Calculated properties

Formula; Symmetry; System; Functional; Result; measured
PbSnTe₂; R3̄m; -; DFT (r2SCAN); electronic contribution to the dielectric constant 33.37; Pb0.50Sn0.50Te (alloy, NaCl type, Fm-3m): electronic permittivity 35.3 (4.5e+20 carriers per cm³, 77 K, p-type, Drude fit, infrared reflectivity)
Cs4KGeAs3; Pnma; temperature: 300; DFT (r2SCAN); "max. principal κL (300 K, BTE, r2SCAN) 0.28 W/(m K); isotropic average of the lattice thermal conductivity tensor at 300 K without isotopic disorder (phonon Boltzmann equation, r2SCAN meta-GGA) 0.26 W/(m K); τ_4ph⁻¹/τ_tot⁻¹ for heat-carrying modes (r2SCAN-BTE, T = 300 K) 16.7 %; κ-weighted median phonon MFP (r2SCAN, BTE, 300 K) 6.9 nm; r2SCAN phonon thermal conductivity in the a direction at 300 K from Boltzmann transport theory 0.28 W/(m K); lattice contribution to the thermal conductivity along b at 300 K (Boltzmann transport, r2SCAN meta-GGA) 0.28 W/(m K)"; -